Calculated properties

Calculations on Y2MnFeO6 (space group Fm-3m) with PBE+U yield a density of states within about 0.2 eV of the Fermi level of 0.355 states/eV per atom, a spin polarisation near the Fermi level of -13.12 % and a largest spin moment on one atom of 3.964 μB.